Calculations on an O vacancy decorated with 2 F near the interface of amorphous SiO2 on amorphous InGaZnO4 (model no. 2) (0.5 Å deep in a-InGaZnO4, measured from interface 2) with hybrid DFT (HSE06) (remark: one site in one model; not checked against measurements) yield a binding energy (positive if bound) relative to 2 free F atoms (charge 0 before and after) of 10.03 eV.

With hybrid DFT (HSE06), we obtain for complex of one oxygen vacancy and 2 fluorine atoms near the a-HfO2/a-InGa3Zn2O8 interface (2.5 Å deep in a-InGa3Zn2O8, measured from interface 1) (remark: one site in one model; not checked against measurements) a binding energy (positive if bound) relative to 2 free F atoms (charge 0 before and after) of 8.55 eV and a binding energy (positive if bound) relative to 2 free F atoms (Fermi level at the CBM of amorphous InGa3Zn2O8) of 8.55 eV.

Calculations on an O vacancy with added 2 F near the interface of amorphous Al2O3 on bixbyite In2O3(001) (7.3 Å into the bixbyite In2O3 from interface 1) with hybrid DFT (HSE06) (remark: one site in one model; not checked against measurements) yield a binding energy (positive if bound) relative to 2 free F atoms (charge 0 before and after) of 9.09 eV, a binding energy (positive if bound) relative to 2 free F atoms (Fermi level at the VBM of bixbyite In2O3) of 3.71 eV, a binding energy (positive if bound) relative to 2 free F atoms (Fermi level at mid-gap of bixbyite In2O3) of 6.31 eV and a binding energy (positive if bound) relative to 2 free F atoms (Fermi level at the CBM of bixbyite In2O3) of 8.91 eV.

Calculations on an O vacancy with added 2 F near the interface of amorphous HfO2 on monolayer WSe2 (2.0 Å deep in a-HfO2, measured from interface 1) with HISS (remark: one site in one model; not checked against measurements) yield a binding energy (positive if bound) relative to 2 free F atoms (charge 0 before and after) of 13.03 eV.

With DFT (r2SCAN), we obtain for an O vacancy with added 2 F near the interface of amorphous HfO2 on amorphous SiO2 (0.3 Å into the amorphous HfO2 from interface 1) (remark: one site in one model; not checked against measurements) a binding energy (positive if bound) relative to 2 free F atoms (charge 0 before and after) of 11.30 eV and a binding energy (positive if bound) relative to 2 free F atoms (Fermi level at the CBM of amorphous HfO2) of 11.30 eV.

Calculations on an O vacancy with added 2 F near the interface of amorphous Al2O3 on amorphous InGaZnO4 (0.4 Å into the amorphous Al2O3 from interface 2) with hybrid DFT (HSE06) (remark: one site in one model; includes a wider rearrangement of the stack; not checked against measurements) yield a binding energy (positive if bound) relative to 2 free F atoms (charge 0 before and after) of 10.54 eV.

Calculations on an O vacancy with added 2 F near the interface of amorphous Al2O3 on amorphous In3GaZn2O8 (0.6 Å into the amorphous In3GaZn2O8 from interface 2) with HISS (remark: one site in one model; a lower structure may be missing; not checked against measurements) yield a binding energy (positive if bound) relative to 2 free F atoms (Fermi level at the VBM of amorphous In3GaZn2O8) of 4.22 eV, a binding energy (positive if bound) relative to 2 free F atoms (Fermi level at mid-gap of amorphous In3GaZn2O8) of 7.41 eV and a binding energy (positive if bound) relative to 2 free F atoms (Fermi level at the CBM of amorphous In3GaZn2O8) of 10.60 eV.

With HISS, we obtain for an O vacancy with added 2 F near the interface of amorphous HfO2 on amorphous In3GaZn2O8 (0.0 Å into the amorphous HfO2 from interface 2) (remark: one site in one model; not checked against measurements) a binding energy (positive if bound) relative to 2 free F atoms (charge 0 before and after) of 10.60 eV.

Calculations on complex of one oxygen vacancy and 2 fluorine atoms near the a-HfO2/a-In2O3 interface (2.0 Å deep in a-HfO2, measured from interface 1) with hybrid DFT (HSE06) (remark: one site in one model; a lower structure may be missing; not checked against measurements) yield a binding energy (positive if bound) relative to 2 free F atoms (Fermi level at the VBM of amorphous In2O3) of 5.14 eV, a binding energy (positive if bound) relative to 2 free F atoms (Fermi level at mid-gap of amorphous In2O3) of 6.30 eV and a binding energy (positive if bound) relative to 2 free F atoms (Fermi level at the CBM of amorphous In2O3) of 8.33 eV.

Calculations on an S vacancy with added 2 F near the interface of amorphous SiO2 on monolayer MoS2 (located in the single layer of MoS2, 1.5 Å off interface #1) with r2SCAN+rVV10 (remark: one site in one model; a nearby site is lower; a lower state of another sort isn't counted; not checked against measurements) yield a binding energy (positive if bound) relative to 2 free F atoms (charge 0 before and after) of 7.42 eV and a binding energy (positive if bound) relative to 2 free F atoms (Fermi level at the VBM of monolayer MoS2) of 7.42 eV.

With DFT (r2SCAN), we obtain for complex of one oxygen vacancy and 2 fluorine atoms near the a-HfO2/a-InGaZn4O7 interface (0.9 Å deep in a-InGaZn4O7, measured from interface 2) (remark: one site in one model; a nearby site is lower; a lower state of another sort isn't counted; a lower structure may be missing; not checked against measurements) a binding energy (positive if bound) relative to 2 free F atoms (Fermi level at the VBM of amorphous InGaZn4O7) of 8.36 eV.

Calculations on complex of one oxygen vacancy and 2 fluorine atoms near the a-Al2O3/a-InGaZn4O7 interface (2.2 Å deep in a-InGaZn4O7, measured from interface 1) with DFT (r2SCAN) (remark: one site in one model; a lower structure may be missing; not checked against measurements) yield a binding energy (positive if bound) relative to 2 free F atoms (Fermi level at the VBM of amorphous InGaZn4O7) of 7.53 eV and a binding energy (positive if bound) relative to 2 free F atoms (Fermi level at mid-gap of amorphous InGaZn4O7) of 8.85 eV.